formula	symmetry	method	remark	heat of formation [eV/atom]
Y6Si3Te2S	C2/m	HSE06	-	-1.33
tetragonal InSrBa2C	P4/mmm	MACE-MPA-0 (machine-learned potential)	-	0.17
Na2LiPO4	I-42m	r2SCAN+D3(BJ)-ATM	doubtful: it includes the strain energy of another functional's geometry	-2.39
monoclinic MgSbSeSI	C2/m	r2SCAN	-	-0.89